Simulation summary

Crystal; Symmetry; System; observed; Method; Remark; Result
SnHgS2; R3m; -; -; r2SCAN; -; "density 5.991 g/cm³; mean distance to the nearest neighbour 2.612 Å; lattice constant a 4.060 Å; lattice constant c 22.34 Å; mean distance from the Sn site to its 5 nearest neighbours 2.979 Å"
α-boron; -; at 2.5 gigapascals; B (phase not stated) at ambient pressure: band gap 1.55 eV (298 K); LDA; -; calculated band gap 1.30 eV
CaSn2; P-3m1; +3% uniaxial strain along [11-20]; -; HISS; -; "energy relative to the unstrained cell 4.053 meV/atom; uniaxial stress, positive in tension 1.374 GPa"
GaAlTe2; No. 8; -; -; LMBJ; -; mean electron effective mass 0.30 m_e
Al2Se5; No. 87; under uniaxial strain of +1% in the [100] direction; -; AM05; -; calculated band gap 1.65 eV
ZnRhLaGe2; No. 119; -; -; SevenNet-l3i5 (machine-learned potential); -; volume 19.2 Å³/atom
CuNiBa2; No. 160; -; -; r2SCAN; -; phonon-limited resistivity at 300 K 48.2 μΩ cm
In2NiAgAu2; No. 115; -; -; r2SCAN; -; "density 10.69 g/cm³; mean distance to the nearest neighbour 2.735 Å; lattice constant a 4.060 Å; lattice constant c 7.445 Å; mean distance from the Ni site to its 8 nearest neighbours 2.783 Å"
LaBa3C4; No. 139; -; -; PBEsol; doubtful: a missing or small moment may come from starting with too little spin, or none; density of states within about 0.2 eV of the Fermi level 0.926 states/eV per atom
33R-silicon carbide; No. 160; -0.5% biaxial strain parallel to (11-20); unstrained SiC (3C, F-43m): smallest direct gap 6.0 eV (298 K); HSE06; -; calculated smallest direct gap 4.125 eV
Si4Ge3Sn; Pm; -; -; r2SCAN; -; lowest optical phonon at the zone centre (negative if imaginary) 55.32 cm⁻¹
Ni2FeMgC; No. 123; -; -; MS-PBEl; doubtful: it includes the strain energy of another functional's geometry; formation energy 0.00 eV/atom